Computed values

With HSE06, we obtain for an adatom of Hf on free-standing monolayer 1T-HfSe2 (remark: such values missed their lab check) a (−/0) thermodynamic transition level above the valence band edge of 1.22 eV, a (−/0) thermodynamic transition level below the conduction band edge of 0.15 eV and an ε(0/-1) − E_vac of -4.92 eV.
Calculations on In on Al's site in α-Al2O3 (space group R-3c) with G₀W₀@r²SCAN + r²SCAN relaxation energies (remark: the host's gap may be too narrow; not converged with the cell's size; not checked against measurements) yield a (2−/0) thermodynamic transition level above the valence band edge of 8.32 eV.
With rev-vdW-DF2, we obtain for intralayer interstitial Co in free-standing monolayer SnS₂ (1T phase) (remark: the same atoms are lower as another defect; a charge between them is left out, and may be lower; such values missed their lab check) a (0/2+) thermodynamic transition level above the valence band edge of 0.24 eV, a (0/2+) thermodynamic transition level below the conduction band edge of 1.25 eV and an ε(+2/0) − E_vac of -6.71 eV.
Calculations on manganese at an interstitial site in germanium (net magnetization 5 μB (q = +2), 4 μB (q = +1)) with DD-r²SCAN yield a (+/2+) thermodynamic transition level above the valence band edge of 0.36 eV and a (+/2+) thermodynamic transition level below the conduction band edge of 0.35 eV.
With HISS, we obtain for interstitial Cu in monoclinic HfO2 (space group P21/c) (net spin 0 μB at charge +3 and 1 μB at charge +2) (remark: this method missed its lab check) a (2+/3+) thermodynamic transition level above the valence band edge of 0.86 eV and a (2+/3+) thermodynamic transition level below the conduction band edge of 5.71 eV.
Calculations on interstitial K in beta-Ga2O3 (space group C2/m) with r²SCAN with HSE06 band edges + a hydrogenic model with r²SCAN's band mass (remark: a lower state may be missing; the host's gap may be too narrow) yield a (0/+) thermodynamic transition level above the valence band edge of 4.17 eV and a (0/+) thermodynamic transition level below the conduction band edge of 0.03 eV.
Calculations on silicon at an interstitial site in aluminum antimonide with G₀W₀@r²SCAN + r²SCAN+rVV10 relaxation energies (remark: a lower state may be missing; spin-orbit coupling matters here, and is left out; not converged with the cell's size; not checked against measurements) yield a (+/2+) thermodynamic transition level above the valence band edge of 0.86 eV and a (0/+) thermodynamic transition level above the valence band edge of 1.07 eV.
With DD-r²SCAN, we obtain for a vacancy of N next to a vacancy of Si in β-Si3N4 (space group P63/m) (on the N site with 3 Si neighbours at a mean 1.74 Å, net spin 1 μB at charge 0 and 0 μB at charge -1, in a metastable form at charge 0) a (−/0) thermodynamic transition level above the valence band edge of 1.82 eV and a (−/0) thermodynamic transition level below the conduction band edge of 5.13 eV.